When Nb-site Bi in niobium monosulfide in P3m1 (substitution level 1/18) is calculated with r²SCAN, the density of states within about 0.4 eV of the Fermi level is 0.606 states/eV per atom. When a neutral Zr vacancy (6-fold site) in Zr2Mo2C3 in R3m (28-atom cell) is calculated with r2SCAN+D3(BJ)-ATM, the density of states within about 0.4 eV of the Fermi level is 0.480 states/eV per atom.